Calculated properties

formula & symmetry & method & formation energy per atom [eV per atom] \\
\hline
IrSBr & R$\bar{3}$, no. 148 & r²SCAN+rVV10 & -0.43 \\